Simulation summary

OH-terminated amorphous SiO2 (4.1 OH nm⁻²), phenylphosphonic acid adsorbed, 1.45 nm² surface unit cell, gas-phase pressure of 10 Pa by transition-state theory on r²SCAN+rVV10 (remark: not checked against measurements; one patch of a glass that a learned potential made; the slab has a lower form) => log10 of the equilibrium fractional coverage by the intact molecule, ignoring reactions (250 °C) -0.4